First-principles data

- orthorhombic FeB4, (001) face, 9.0 Å thick layer: LDA (remark: doubtful: it includes the strain energy of another functional's geometry) surface energy per unit area 2.91 J m-2
- InTi4SbN2 in P-6m2, No. 187, (11-20) face, 6.3 Å thick layer: r2SCAN DOS within ~0.2 eV of EF 0.589 states/eV per atom
- Ta2SrNaO6 in Cmmm, No. 65, neutral vacancy on the O sublattice (site 3 of 3), supercell of 30 atoms: HSE03+SOC (remark: doubtful: a label or description may not fit the structure that was computed) DOS within ~0.4 eV of EF 0.192 states/eV per atom
- BaSb2B2O7 in R32, No. 155, Zn substitutional on B, on 1 of 6 sublattice sites: r2SCAN substitution energy 4.43 eV
- Ga5InTeSeS4 in Cm, No. 8: r²SCAN+D3(BJ) average bond length from Se to its 3 closest atoms 2.468 angstrom, average bond length from S to its 3 closest atoms 2.377 angstrom
- Ga2SrO4 in I-42d, No. 122, neutral vacancy on the O sublattice, supercell of 28 atoms: r2SCAN mean radial shift ⟨Δr⟩ of the defect's first neighbours (negative if inward) -0.181 angstrom, largest host-atom relaxation distance 0.281 angstrom
- AlSF in P3m1, No. 156: PET-MAD-S 1.6+D3(BJ) (machine-learned potential) cell volume per atom 18.7 Å3/atom
- Ag2GaAl6 in C2/m, (100) surface, 8.5 Å film: HSE06 (remark: doubtful: it includes the strain energy of another functional's geometry) surface energy per unit area 0.95 J m-2